DFT results

formula, space group, case, theory, remark, calculated band gap Eg [eV]
Cd3SnSe4, I-42m, "(100) surface, 6.2 Å film", HISS, -, 1.93
intermetallic IrRhZnAl, P-43m, -, r2SCAN, -, 0.00
zirconium vanadium telluride ZrVTe4, P2/m, "atomically thin sheet, 1-layer", HSE06+D3(BJ), -, 0.00
L12 Pd3Cu(1 1 1), -, 11.0-Å-thick slab, PBEsol, -, 0.00
Sc2Zr2SeS5, Pm, -, PBEsol, -, 0.00
Sc5As4Se, I4/m, "(110) surface, 12.1 Å film", HSE06, -, 0.00
Hf2ZrCoCu2Al3(0 1 0), Amm2, 22.3-Å-thick slab, PBEsol, -, 0.00
intermetallic TiWCu(1 0 0), P4/nmm, 6.3-Å-thick slab, r2SCAN+D3(BJ), -, 0.00
intermetallic Ta6W5Ru(0 0 1), Immm, 6.8-Å-thick slab, HSE06, -, 0.00
Zr3Ir2NiZnAl2(0 1 0), Amm2, 18.3-Å-thick slab, HSE06, -, 0.00
platinum telluride Pt3Te2, R32, "(10-10)-oriented surface, 7.8-Å-thick slab", HSE06, -, 0.00
Tl2Cu2SnSe4, Fmm2, -, PBEsol, doubtful: the gap is so narrow that the bands may be crossed or inverted, 0.12